We ran LDA on ordered Sc₀.₆Al₀.₄N in I4/mmm, #139 and found that its calculated gap between filled and empty levels is 0.145 eV.
We ran PET-OMat-S (machine-learned potential) on the (101̄0) NiFe surface in R3̄m, #166 (4.3 Å slab) and found that its surface energy is 2.29 J/m2.
When GaAl₂Sb₃ in P3m1, #156 is calculated with r2SCAN, the calculated band gap is 0.88 eV.
We ran RPBE on the (100) MgTe₃ surface in P4̄2₁m, #113 (7.8 Å slab) (remark: doubtful: the cells may differ in a second way, such as a distortion that only some of them made, so their differences needn't come from the stated change) and found that its ionization potential is 4.93 eV.
We ran r2SCAN on a neutral Al vacancy in TiCo₄Al in F4̄3m, #216 (24-atom supercell, elemental reference states) (remark: doubtful: the cells may be in different spin or electronic states, so their differences needn't come from the stated change) and found that its formation energy is 0.32 eV.
When a neutral Sc vacancy in ScAl₃O₆ in R3, #146 (40-atom supercell) is calculated with r2SCAN+rVV10, the net spin moment of the cell is 3 μB and the largest spin moment on one atom is 0.494 μB.
We ran PBEsol on the (110) surface of Pd2LiBi in P4/mmm (4.8 Å film) and found that its mean distance to the nearest neighbour is 2.629 Å, its distance between the film's outermost nuclei is 3.167 Å and its shortest distance between two atoms is 2.591 Å.
We ran HSE06@PBE on monoclinic Ga₂O₃ and found that its calculated smallest direct gap is 3.660 eV. When Ga2O3 (C2/m) is measured, the smallest direct gap is 4.9 eV (β, ARPES).
When ordered Sn₀.₅Ge₀.₂₅Si₀.₂₅O₂ in P2/m, #10 is calculated with r2SCAN, the bulk modulus is 244 GPa.
We ran PBE+U on InCu₃O₂ in R3̄m, #166 and found that its density of states within about 0.2 eV of the Fermi level is 0.070 states/eV per atom.
We ran RPBE+D3 on Ge substituting for Ga (site 3 of 3) in Ga₃Al₃As₅Sb in P3m1, #156 (doped with 16.7% germanium) and found that its calculated gap between filled and empty levels is 0.000 eV.
When the (101̄0) 4H-Ge surface (H-terminated 10.4 Å slab) is calculated with PBEsol, the electron affinity is 3.68 eV.
We ran r2SCAN on the (110) L10 PdPt surface (9.7 Å slab) and found that its surface energy is 1.90 J/m2.
We ran PET-MAD-S 1.6 (machine-learned potential) on K₂Au₃ in Immm, #71 and found that its formation energy is -0.37 eV/atom.
When In in Im3̄m, #229 is calculated with r2SCAN+SOC (remark: doubtful), the density of states within about 0.4 eV of the Fermi level is 0.523 states/eV per atom.
We ran PBEsol on a neutral Si vacancy (next to 2 Co and 2 Ni) in Co₃NiSi₈ in Pmmm, #47 (24-atom supercell, elemental reference states) and found that its formation energy is 2.42 eV.
When the (10-11) surface of Pt2Cu3 in R-3m (4.6 Å film) is calculated with PBE, the density of states within about 0.2 eV of the Fermi level is 0.868 states/eV per atom.
When the (010) surface of GeSiO4 in Cmmm (12.3 Å film) is calculated with HSE06@PBE, the electron affinity is 4.90 eV.
We ran revPBE+D3 on a neutral In vacancy in InGa2As3 in Cm (30-atom cell, from the pure elements) (remark: doubtful: it includes the strain energy of another functional's geometry) and found that its formation energy is 2.22 eV.
When a sheet of SnSTe in P3m1, #156 (2L) is calculated with vdW-DF-cx, the cleavage energy is 0.42 J/m2.
When BiSbSeTe₂ in R3m, #160 is calculated with PBE+D3(BJ), the lattice constant a is 4.243 Å, the lattice constant c is 29.52 Å, the density is 7.196 g/cm³, the mean distance to the nearest neighbour is 3.017 Å and the mean spacing of the layers is 9.839 Å.
We ran PBE on the (100) ordered Hf₀.₅Ti₀.₅GeSi surface in C2, #5 (8.7 Å slab) and found that its density of states within about 0.2 eV of the Fermi level is 0.450 states/eV per atom.
When Fe substituting for Ni in PtNiTe₂ in R3m, #160 (25% Fe doping, +1% biaxial strain in the (0001) plane) is calculated with rev-vdW-DF2, the lattice constant a is 3.917 Å, the lattice constant c is 19.57 Å, the mean distance from the doped site to its 6 nearest neighbours is 2.579 Å and the change in volume per atom is 0.499 %.
We ran PBE on the (010) surface of LiBC5 in Amm2 (11.5 Å film) and found that its electron affinity is 4.94 eV.